Ca3MgO (Pm-3m, cubic) was studied in MACE-MPA-0 (machine-learned potential) (remark: without LO-TO splitting), where its highest zone-center phonon equals 220 cm⁻¹.
Within PBEsol, neptunium mononitride (NpN) (P63mc, hexagonal) (remark: without LO-TO splitting) is found to have a highest zone-center phonon of 372 cm⁻¹.